Compound & Symmetry & System & Functional & Result \\
\hline
CaMnF$_6$ & R$\bar{3}$, rhombohedral & (0001) in-plane biaxial strain of +1.5% & HSE06 & lowest zone-centre optic mode frequency (negative when imaginary) 43.75 cm^-1 \\
InGa3P3As & Amm2 & +1% uniaxial strain along [001] & HSE06 & mean atomic volume 22.4 A^3/atom \\